First-principles data

Si(100)-(2×1) with two Cl atoms per dimer, one at each end, surface Si atom (bonded to Cl and 2 Si, and to O of the adsorbate; 1.9 Å below the adsorbate-free surface's top heavy atom) beside reacted HCHO (inserted into a surface Si-Si bond), θ = 0.85 nm⁻² by r2SCAN+rVV10 (remark: other products may be lower) -> interatomic distance between bonded Si and Cl atoms 2.05 Å, shortest Si-Si bond distance 2.33 Å, upper end of the Si–Si bond-length range 2.36 Å, surface–adsorbate Si–O bond length 1.64 Å
clean TiN(100), Si atom (in Cl2Si; bonded to 2 Cl, and to N and Ti of the surface) of the adsorbed product of the step SiCl3* → SiCl2* + Cl* (earlier: Si2Cl6 dissociates at its bond to SiCl3; SiCl3 = trichlorosilyl), θ = 0.86 nm⁻² by r2SCAN+rVV10 (remark: the program warned about the relaxation's electronic state; the product may have lower forms) -> interatomic distance between bonded Si and Cl atoms 2.14 Å, adsorbate–surface Si–N bond length 1.82 Å, adsorbate–surface Si–Ti bond length 2.46 Å, height z (z = 0 at the top heavy atom of the adsorbate-free surface) 1.8 Å